Simulation summary

According to PBE, AuInSSe (R3m) has a formation energy of -0.17 eV per atom. At the PBE+D3 level, MgHgI$_{4}$ (magnesium mercury iodide) (P$\bar{4}$m2) shows a formation energy of -0.98 eV per atom.